Calculated properties

r2SCAN+rVV10 run on hydroxylated monoclinic HfO₂ (1̄11) facet with 2.3 terminal OH and 2.3 μ-OH groups per nm², surface O atom (bonded to H and Hf, and to Al of the adsorbate; 0.1 Å above the adsorbate-free surface's top heavy atom) beside the adsorbed product of the step O-AlMe(OiPr)* + H2O → O-Al(OH)(OiPr)* + CH4 (earlier: AlMe2(OiPr) monomer binds at O-H and loses Me as CH4), surface concentration Γ = 0.76 nm⁻² (remark: the product may have lower forms) finished: bond length O-H = 0.96 Å, bond length O-Hf = 2.20 Å, bond length O-Al (to the adsorbate) = 1.81 Å
r2SCAN+rVV10 run on (101)-oriented α-cristobalite SiO₂ with 4.9 × 10¹⁴ surface OCH₃ groups/cm², surface O atom (bonded to H and Si; donating an H bond to N; 1.2 Å below the adsorbate-free surface's top heavy atom) beside reacted NH3 (split into CH5N (with CH3 from the slab, with no bond to the surface) and H (on O)), surface concentration Γ = 0.61 nm⁻² (remark: other products may be lower) finished: bond length O-H = 1.03 Å, bond length O-Si = 1.60 Å, hydrogen-bond length from H to its acceptor (donated to N) = 1.61 Å
r2SCAN+rVV10 run on bare m-ZrO₂(001) surface, surface O atom (bonded to H and 2 Zr; 0.2 Å below the adsorbate-free surface's top heavy atom) beside reacted EtSH (split into C2H5S (on Zr) and H (on O)), surface concentration Γ = 0.93 nm⁻² (remark: the surface is metastable, as it has a lower form; other products may be lower) finished: bond length O-H = 0.97 Å, shortest bond length O-Zr = 2.16 Å, longest bond length O-Zr = 2.44 Å